DFT results

Calculations on SrCa₃Cu (Pm3̄m) (lattice parameters set to SrCa₃Pt values) with GGA-PBEsol yield a ρ(300 K) of 18.3 uOhm cm.
Calculations on Nb₂RuMo (Pmmm) with vdW-DF2 (remark: without LO-TO splitting) yield a highest-frequency Γ mode without LO–TO splitting of 245 cm^-1.
With r²SCAN, we obtain for TiAg2 (I4/mmm) a magnetic moment of 0.24 μB/atom.
With SevenNet-0 (machine-learned potential), we obtain for NbS (P6̄m2) ((101̄0) biaxial strain, ε = +2%) a strain energy of 12.98 meV atom⁻¹ and a mean biaxial stress (tension positive) of 6.406 GPa.